Calculated properties

tetragonal MoNi<sub>9</sub>Ge<sub>2</sub> in No. 123; r²SCAN; ⟨V<sub>Bader</sub>⟩(Mo) 12.7 Å3; ⟨V<sub>Bader</sub>⟩(Ni) 10.8 Å3; ⟨V<sub>Bader</sub>⟩(Ge) 12.7 Å3
monoclinic La<sub>4</sub>Ir<sub>2</sub>S in No. 12; r²SCAN; ⟨V<sub>Bader</sub>⟩(La) 27.6 Å3; ⟨V<sub>Bader</sub>⟩(Ir) 35.9 Å3; ⟨V<sub>Bader</sub>⟩(S) 32.9 Å3